Ti3SbO2 (space group P-3m1), under an applied pressure of 3 GPa by SOGGA11 => volume 13.0 Å^3/atom
AgInSeTe (space group R3m), (0001) in-plane biaxial strain of +2.4% by MACE-MPA-0 (machine-learned potential) => volume 33.0 Å^3/atom
WHfS2Te2 (space group P-3m1) by rev-vdW-DF2 => volume 22.3 Å^3/atom
CaYB2S6 (space group R-3) by r²SCAN => volume 22.8 Å^3/atom
PuCd3 (space group Pm-3m) by HSE06 (remark: not the ground state; doubtful: the cells may be in different spin or electronic states, so their differences needn't come from the stated change) => volume 26.5 Å^3/atom
Mg4Sn2S3Te3 (space group P3m1) by PET-MAD-S 1.6 (machine-learned potential) => volume 23.9 Å^3/atom
Mn2Ga2Si (space group P-3m1), -2% biaxial strain in the (0001) plane by r²SCAN (remark: doubtful) => volume 14.1 Å^3/atom
Sc6MnZnN2 (space group R32) by PET-OMat-S (machine-learned potential) => volume 16.8 Å^3/atom